DFT results

1. tetragonal MgZnSe2 (P-4m2, No. 115), Ge_Se center, atomically ordered alloy: r2SCAN+rVV10 (remark: this charge state isn't settled) shortest Ge–Se separation, defect charge +4 2.58 Å, off-centre displacement of the Ge atom at charge +4 2.13 Å, shortest Ge–Zn separation, defect charge +2 2.36 Å, off-centre displacement of the Ge atom at charge +2 1.73 Å